First-principles data

The initial uptake of bis(2,4-dimethylpentadienyl)ruthenium after the inhibitor acetic acid (100 Pa; a full layer wherever it stays) on clean Ru(0001) vs. SiOCH modelled as methylated a-SiO2 with 2.8 Si-CH3/nm² and 1.4 OH/nm² (gas-phase precursor at a pressure of 10 Pa) was studied in transition-state theory on optB88-vdW//r2SCAN+rVV10 (no better than guessing on published processes) (remark: r2SCAN+rVV10 missed its lab check on sticking probabilities; first steps on ideal surfaces, not a film's selectivity; one patch of a glass that a learned potential made; the slab may have a lower form; this approach missed its lab check on selectivity; uptake on Ru(0001) is rough; uptake on SiOCH is rough), where its log10 of the relative uptake rate on Ru(0001) versus SiOCH at 150 °C equals -25.8, its log10 of the relative uptake rate on Ru(0001) versus SiOCH at 250 °C equals -21.2 and its log10 of the relative uptake rate on Ru(0001) versus SiOCH at 350 °C equals -18.2.